- free-standing (100) nanosheet of β-Ga₂O₃ (C2/m) containing 6 layers of cations, indexed on a 12.2 × 3.0 × 5.8 Å cell, 2×1 cell, with 2 × (O replaced by NH) on each face per 35 Å² cell: one-shot HSE06 on r²SCAN+rVV10 orbitals and geometries (remark: not checked against measurements; sensitive to the arrangement of H; the k-mesh can miss a band edge) electron affinity (from the bulk band edge, mean of both faces) 2.55 eV
- BH₂N(CH₃)₂ adsorbed on the Mo(321) surface: optB88-vdW//rev-vdW-DF2 (remark: the same calculation in rev-vdW-DF2 missed its lab check on binding energies) harmonic free energy of adsorption at 10 Pa (200 °C) -0.92 eV, harmonic free energy of adsorption at 10 Pa (300 °C) -0.65 eV, harmonic free energy of adsorption at 10 Pa (400 °C) -0.37 eV
- diamond cubic Si (Fd-3m), Al on Si's site next to Ga on Si's site, in its lowest form at each charge: HSE06 (remark: the pair may not be bound; a charge isn't stable at this strain) transition level above the valence band top at +2% biaxial strain in the (001) plane in the most favourable orientation (-1/-2) 0.816 eV
- polar orthorhombic (Pca21) ZrO2 with Pb on 3.12% of the cation sites and compensating vacancies on 1.56% of the O sites, stress-free, one quasi-random Zr31PbO63 cell, uniform polarization reversal with oxygen crossing the cation planes, through Pbcm: r²SCAN+rVV10 volume per cation site (at the transition state) 33.23 Å³, computed band gap (at the transition state) 3.39 eV
- amorphous InGaZnO4 (cooled at 270 K/ps), In atom (bonded to 5 O at 2.07 to 2.31 Å), defect-free, quenched sample 8: LAK on r²SCAN geometries (remark: such values missed their lab check, which had only other elements; a learned potential made the glass) quadrupole coupling C_Q of ¹¹⁵In 187 MHz
- rutile TiO₂ with 2 Ga_Ti and 1 V_O per 8-f.u. cell, (101) film strained to lattice-match MoO₂, minimum-energy configuration among those sampled, P1 space group: PBEsol (remark: not checked against measurements; for one orientation of the dopants) computed band gap 2.22 eV
- alpha-cristobalite SiO₂(101) with mixed OSiMe3/OH termination (2.4 and 2.4 groups/nm², respectively), band of the antisymmetric C-H stretch of CH3 bonded to Si (24 modes per cell), cell area 1.6 nm²: PBEsol (remark: one of several forms of this termination) mean length of the stretching bonds 1.103 Å
- amorphous Si₃N₄ with surface densities of 4.3 NH₂ and 4.3 NH per nm², reaction [C5H7O2]* + Ru(EtCp)2 → EtCp* + [C5H7O2]Ru(EtCp) (Ru(EtCp)2 = bis(ethylcyclopentadienyl)ruthenium) at a full inhibitor layer of acetylacetone (enol) (bound by Hacac + NH2* → C5H7O2* + NH3; 3.4 per nm²), 1.16 nm² supercell, gas pressure 10 Pa: transition-state theory on optB88-vdW//r²SCAN+rVV10 (remark: not checked against measurements; from a constrained structure, not a true saddle; its edge-sharing tetrahedra may be unusually reactive; one patch of a glass that a learned potential made; the final products' energy is unknown; the slab has a lower form; with estimated vibrations) log10 of the net rate per site in s⁻¹, ignoring competing reactions (150 °C) -80.1, log10 of the net rate per site in s⁻¹, ignoring competing reactions (250 °C) -65.0, log10 of the net rate per site in s⁻¹, ignoring competing reactions (350 °C) -54.8
- NH₂/NH₃-terminated AlN(0001), with NH₂ on 3/4 and NH₃ on 1/4 of the topmost Al atoms, reaction N-H* + Ru(chd)(CO)3 → N-Ru(CO)3(chd·H)* (with further changes of bonds; Ru(chd)(CO)3 = tricarbonyl(1,3-cyclohexadiene)ruthenium), 1.00 nm² supercell, gas pressure 10 Pa: transition-state theory on HSE06-D3(BJ)//r²SCAN+rVV10 (remark: r2SCAN+rVV10 missed its lab check on sticking probabilities; includes a surface proton's move; other bonds change too; the polar slab has an unscreened field; the product can fall back, so it assumes a further step that takes 1 s; with estimated vibrations) log10 of the net rate per site in s⁻¹, ignoring competing reactions (150 °C) -28.8, log10 of the net rate per site in s⁻¹, ignoring competing reactions (250 °C) -25.8, log10 of the net rate per site in s⁻¹, ignoring competing reactions (350 °C) -23.8, log10 of the net rate per site in s⁻¹, ignoring competing reactions (450 °C) -22.3
- bare Ru(0001), surface Ru atom (bonded to 9 Ru, and to Cl and Hf of the adsorbate; level with the adsorbate-free surface's top heavy atom) beside reacted HfCp2Cl2 (split into C10H10ClHf (on Ru) and Cl (on Ru)), coverage 0.99 per nm²: RPBE ΔSCF on r²SCAN+rVV10 geometries (remark: its lab check passed, but had no case like this; other products may be lower) core-level Ru 3d5/2 binding energy (from the Fermi level, calibrated to one measured line) 279.76 eV, core-level Ru 3d5/2 binding-energy shift (relative to the substrate's own line) -0.23 eV
- atomic N adsorbed on hydroxylated monoclinic HfO₂(001), with 7.6 bridging OH per nm², 0.95/nm² coverage: r²SCAN+rVV10 (remark: a bond of the surface opens) shortest bond from adsorbate N to surface Hf 2.13 Å, shortest bond from adsorbate N to surface O 1.34 Å, shortest hydrogen bond (O-H···N, from the surface's H to the acceptor) 2.33 Å
- charge-compensated Ca-doped tetragonal ZrO₂ (P42/nmc) with Ca on 3.12% of cation sites and vacancies on 1.56% of O sites, on a (111) polar-phase template at +2% epitaxial strain, in its own energetically favored orientation, one Zr₃₁CaO₆₃ quasirandom configuration: r2SCAN (remark: the same calculation in r2SCAN+rVV10 missed its lab check; the tetragonal cell is distorted, and is tetragonal only on average) energy relative to the polar Pca21 film 11.5 meV per formula unit
- N₂* → 2 N* on NH-precovered Rh(111) (7.9 NH/nm²), surface cell area 1.01 nm²: optB88-vdW//rev-vdW-DF2 (remark: the same calculation in rev-vdW-DF2 missed its lab check on clean surfaces' barriers; the layer rearranges into a higher form than its reference, and a lower one may exist) activation barrier from the adsorbed reactant 3.57 eV, reverse activation barrier from the separately adsorbed products 1.72 eV, energy of the transition state relative to the gas-phase reactant 3.33 eV, energy of the transition state less that on the clean surface, both relative to the gas 1.63 eV
- N₂* on Si-terminated CoSi₂(111): detailed balance with unit sticking on rev-vdW-DF2 (remark: this method missed its lab check on binding energies) log10 of the desorption rate constant in s⁻¹ (200 °C) 12.3, log10 of the desorption rate constant in s⁻¹ (300 °C) 12.4, log10 of the desorption rate constant in s⁻¹ (400 °C) 12.3
- gas-phase dissociative electron attachment e⁻ + PhNO2 → Ph + NO2⁻, parent molecule: nitrobenzene: CCSD(T)//ωB97X-D3(BJ) (remark: not checked against measurements) thermochemical threshold energy at 0 K 0.89 eV
- single Sn adatom on a free-standing pristine hexagonal SiO₂ bilayer: RPBE on r²SCAN+rVV10 geometries (remark: not checked against measurements) barrier to pass through the sheet from where it lands 2.39 eV
- vanadium carbide (V₈C₇) (P4₃32): optB88-vdW//rev-vdW-DF2 (remark: not checked against measurements) harmonic enthalpy of formation at 298 K -0.618 eV/atom
- amorphous In-Ga-O with In:Ga = 3:1, Ga atom (bonded to 5 O at 1.84 to 2.13 Å), sample 2, generated by quenching, no defect introduced: LAK on r²SCAN geometries (remark: such values missed their lab check; a learned potential made the glass) quadrupole coupling C_Q of ⁷¹Ga -14.6 MHz
- non-crystalline Al₂O₃ with 7.2 surface OH groups per square nanometer, reaction C4H10O3P* + H2 → BuPO3H2 + H* at a full inhibitor layer of butylphosphonic acid (bound by BuPO3H2 + OH* → PC4H10O3* + H2O; 5.4 per nm²), 1.11 nm² supercell, gas pressure 10 Pa: transition-state theory on r²SCAN+rVV10 (remark: this method missed its lab check on layers' densities and losses; a higher saddle may lie on the way; one patch of a glass that a learned potential made; the reference surface relaxed to a lower form; the slab has a lower form) Arrhenius activation energy of the reaction from the adsorbed state (250 °C) 1.86 eV, log10 of the prefactor of the reaction from the adsorbed state in s⁻¹ (250 °C) 10.5, log10 of the rate constant of the reaction from the adsorbed state in s⁻¹ (250 °C) -7.5, log10 of the reverse rate constant in s⁻¹ (250 °C) 11.6, log10 of the reaction probability per collision (250 °C) -20.7
- OCHNCHCO adsorbed on the Cu(111) surface: rev-vdW-DF2 (remark: this method missed its lab check) formation energy (against H2O(g), CH4(g), NH3(g) and H2(g)) 5.70 eV
- hydrogenated a-SiCN containing 39 atom % H (Si₃₆N₂₂C₂₈H₅₄ supercell), reaction Si-H + H2 → Si-H + H2 of one molecule with one Si-H bond, one representative site: d(Si–H) = 1.5 Å, attacked Si neighbors 1 H + 1 N + 2 C, leaving H neighbors 1 Si: rev-vdW-DF2 on r²SCAN+rVV10 geometries (remark: not checked against measurements; the glass is a bond-switching model) energy of the molecule beside the bond before it reacts (relative to the free gas and the empty glass) -0.11 eV
- amorphous mixed oxide of indium, gallium and zinc in the atomic proportions 2:1:3, O atom (bonded to 3 In and 1 Zn; 3.64 Å from the defect) at an O vacancy (charge 0; the missing O was bonded to 1 In, 2 Ga and 1 Zn; nearest metals Ga at 1.5 Å, In at 1.9 Å, Zn at 2.0 Å, Ga at 2.4 Å and In at 3.2 Å): r2SCAN (remark: not checked against measurements; a learned potential made the glass; with the core hole its sign may differ) initial-state O 1s binding-energy shift (relative to its element's mean in the defect-free film) -0.15 eV, initial-state O 1s binding-energy shift (relative to the same atom without the defect) -0.02 eV
- wz-ZnO, (0001)-oriented film, ε = -1% (biaxial), monodomain: r2SCAN (remark: not checked against measurements) piezoelectric constant e33 1.15 C/m², piezoelectric constant e31 -0.72 C/m², piezoelectric constant e15 -0.54 C/m², piezoelectric constant e31,f of a clamped film -1.28 C/m²
- CoSi (P213), randomly placed Si vacancies, 12.0 per 100 lattice sites, or 24% of the Si sites, begun with parallel moments: PBEsol typical distance from Si to the nearest Si 2.63 Å, typical distance from Si to the nearest Co 2.24 Å, typical distance from Co to the nearest Co 2.59 Å
- reaction N2* → 2 N* on Ni-terminated δ-Ni2Si(100) (axes b < a < c): RPBE//rev-vdW-DF2 (remark: not checked against measurements) reaction energy (each species adsorbed separately) 1.67 eV
- gaseous cyclo[CH(SiH3)CHCHCHCH], 10 Pa in 100 Pa of N2: unimolecular rate theory on CCSD(T)//PBE0-D3(BJ) (remark: the same calculation in ωB97M-V missed its lab check on main-group rates; faster routes may be missing) log10 of an upper bound on the total one-step unimolecular decomposition rate in s⁻¹ (100 °C) -22.6, log10 of an upper bound on the total one-step unimolecular decomposition rate in s⁻¹ (200 °C) -13.8, log10 of an upper bound on the total one-step unimolecular decomposition rate in s⁻¹ (300 °C) -8.1, log10 of an upper bound on the total one-step unimolecular decomposition rate in s⁻¹ (400 °C) -4.2, temperature at which an upper bound on the total one-step unimolecular decomposition rate reaches 0.01 s⁻¹ 470 °C
- wurtzite GaN (P63mc), vacancy of Ga, net spin 3 μB at charge 0 and 2 μB at charge -1: HSE06 (remark: the spin is unsure; such values missed their lab check) emission width at 0 K (hole capture at charge -1) 0.36 eV
- the gas-phase reaction Si(nPr)Cl3 + HF → Si(nPr)FCl2 + HCl: ωB97M-V//PBE0-D3(BJ) reaction enthalpy at 298 K -48.7 kJ/mol, Gibbs energy of reaction at 298 K and 1 bar -49 kJ/mol, Gibbs energy of reaction at 500 K and 1 bar -50 kJ/mol, Gibbs energy of reaction at 700 K and 1 bar -50 kJ/mol
- Mo/Si-terminated A15 Mo3Si(100) with 8.4 O atoms per nm², deposited at random and annealed, arithmetic mean, n = 2 samples, simulation cell 95 Å² in area: PBEsol + Boltzmann transport (remark: the same calculation in r2SCAN missed its lab check on pure metals) diffuseness 1 - p of electron scattering (share of drift momentum lost, 0 if specular) 0.697, added resistivity times thickness per surface of a thick film (averaged over current directions) 13.82 μΩ cm nm, added resistivity times thickness per surface of a thick film (current along the less resistive of two perpendicular surface axes) 13.13 μΩ cm nm, added resistivity times thickness per surface of a thick film (current along the more resistive of two perpendicular surface axes) 14.53 μΩ cm nm
- gas-phase reaction Si(vinyl)(OMe)3 → SiH(OMe)3 + C2H2: transition-state theory on r²SCAN-D4//PBE0-D3(BJ) (remark: not checked against measurements) log10 of the high-pressure rate constant in s⁻¹ (200 °C) -27.7, log10 of the high-pressure rate constant in s⁻¹ (300 °C) -20.5, log10 of the high-pressure rate constant in s⁻¹ (400 °C) -15.4
- amorphous In-Ga-O with In:Ga = 2:1, O atom (neighbours Ga at 1.91 Å (which has 4 O), Ga at 1.95 Å (6 O), In at 2.15 Å (4 O); 2.25 Å from the defect) at an O vacancy holding one H (charge +1; as H on metal; the missing O was bonded to 2 In and 1 Ga; nearest metals Ga at 1.9 Å, In at 2.0 Å, In at 2.1 Å, Ga at 3.4 Å and In at 3.6 Å): HSE06 on r²SCAN geometries (remark: such values missed their lab check; a learned potential made the glass) quadrupole coupling C_Q of ¹⁷O 4.76 MHz, field-gradient asymmetry η 0.28
- CH3NHC adsorbed on Si-terminated MnP-type RhSi(011) (axes b < a < c): rev-vdW-DF2 (remark: this method missed its lab check) formation energy (against CH4(g), NH3(g) and H2(g)) 2.59 eV